First-principles data

Crystal; Symmetry; System; Theory; Remark; Result
Pt2PdSi4; R-3m; -; DFT-HSE06; -; theoretical electronic band gap 0.00 eV
Ba2CuSi2O7; P-421m; -; AM05+U; -; largest on-site spin moment 0.767 μB
Ga3As2Sb (110); Cmc21; 12.1-Å-thick slab; HISS+SOC; -; theoretical electronic band gap 1.65 eV
Pb3Cd4S5Se2; P1; Sn substituting for Pb (site 3 of 3), 1 in 6; r2SCAN0; -; "theoretical largest gap near EF 2.070 eV; theoretical energy gap between occupied and unoccupied states 2.070 eV"
MgPt3Ga3 (10-11); R-3; 11.0-Å-thick slab; DFT-HSE06; doubtful: it includes the strain energy of another functional's geometry; E_surf 1.30 J/m²
AuAsO3; C2/m; -; DFT-HSE06; -; "theoretical minimum direct band gap 0.334 eV; orientationally averaged effective hole mass (harmonic average) 0.754 m_e"
BaCaCu2Si2 (11-20); P-3m1; 6.1-Å-thick slab; DFT-PBEsol; -; density of electronic states g(E) within roughly 0.2 eV on either side of the Fermi level 0.844 states/eV per atom
Mg4RhNi (110); P4/mmm; 11.0-Å-thick slab; DFT (LDA); doubtful: it includes the strain energy of another functional's geometry; E_surf 1.38 J/m²
Pd5Au4Bi; P4/mmm; -; r2SCAN+SOC; -; theoretical electronic band gap 0.00 eV
Y3GaSe2; Immm; -; MACE-MPA-0 (machine-learned potential); -; enthalpy of formation -1.44 eV per atom
Sc2Co3Si (10-10); P63/mmc; 8.6-Å-thick slab; HISS; -; "density of electronic states g(E) within roughly 0.2 eV on either side of the Fermi level 0.236 states/eV per atom; degree of spin polarisation around EF 43.90 %; largest on-site spin moment 1.841 μB"
CaMg3Zn (010); P21/m; 8.5-Å-thick slab; OFR2; doubtful: it includes the strain energy of another functional's geometry; E_surf 0.77 J/m²
CoS2O6F2; P-3; sheet, 2-layer stack; DFT-HSE06; -; largest on-site spin moment 2.767 μB
La3CoAl3Si2; P-62m; -; r2SCAN-L; -; density of electronic states g(E) within roughly 0.2 eV on either side of the Fermi level 0.408 states/eV per atom
BaZnO2; Pna21; (010) surface, 3.7 Å film; PBEsol+D3(BJ); -; CBM depth below vacuum 0.34 eV
RuCo2CuAl4; R-3m; neutral Cu-site vacancy, 32-atom supercell, elemental reference states; SevenNet-l3i5 (machine-learned potential); -; defect formation enthalpy ΔHf 0.09 eV